BiBaAsB2O7 (R3, #146) was studied in HSE06 (remark: doubtful: it includes the strain energy of another functional's geometry), where its alloy formation enthalpy from the R32 parent compounds BaAs2B2O7 and BaBi2B2O7 equals -3.861 meV per atom.